Compound	Space group	System	Functional	Result
Co2AlSi (cobalt aluminum silicide)	-	(110)-oriented film, approximately 8 Å thick, indexed in the ordered unit cell, with In on the outermost Al sites	PBEsol	work function φ 4.71 eV
A-site-ordered perovskite CaPd3V4O12	-	Ga substituting for vanadium, site fraction 1/8	WC	average DOS within approximately ±0.4 eV of the Fermi level 0.460 states/eV per atom; DOS spin polarization near EF 44.87 %; net spin magnetisation per cell 5.743 Bohr magnetons; largest local magnetic moment (spin contribution) 0.891 Bohr magnetons
Mg14InBi	P4/mmm	neutral Mg vacancy (site 5 of 5), 32-atom cell, from the pure elements	r²SCAN	formation energy E_f 0.62 eV
tetragonal La2AuGe (lanthanum gold germanide)	P4/mmm	(110) surface, slab thickness = 5.1 Å	r²SCAN+SOC	work function φ 3.02 eV